SnGe2Si (Cm) was studied in GGA-PBE, where its enthalpy of mixing ΔH_mix from the R3m end members Ge₃Si and Sn₃Si equals 16.04 meV atom⁻¹.